First-principles data

HfSn2S4Se2 in P-3m1 was studied in MACE-MPA-0+D3(BJ) (machine-learned potential), where its E_f equals -0.88 eV/atom.
HfNb2Si2C5 in R3m was studied in PET-OMAD-S (machine-learned potential), where its bulk elastic modulus equals 185 GPa.
LaY5Bi6 in C2/m (-2.4% uniaxial strain along [100], other dimensions held) was studied in r²SCAN, where its DOS near EF (about ±0.4 eV) equals 0.127 states/eV per atom, its strain energy equals 6.326 meV per atom and its uniaxial stress (+ tensile, − compressive) equals -2.601 GPa.
Mo3Al2C in P4132 (+3% biaxial strain in the (110) plane) was studied in PET-MAD-S 1.6 (machine-learned potential), where its strain energy equals 30.07 meV per atom and its mean in-plane stress (negative in compression) equals 11.38 GPa.
Pd8CuAg in P4/m was studied in EAM (force field) (remark: without LO-TO splitting), where its highest phonon wavenumber at q = 0 (without LO–TO splitting) equals 214 cm⁻¹.
Within rVV10, Sr2Pd2Ag in Immm is found to have a DOS near EF (about ±0.2 eV) of 0.336 states/eV per atom.
BiPOS2 in P4/nmm (at 1 GPa) was studied in r²SCAN+D3(BJ), where its volumetric strain equals -1.495 %.
Within PET-OMat-S (machine-learned potential), Cr2Zn2CoNi in Amm2 is found to have an average volume per atom of 12.0 A^3/atom.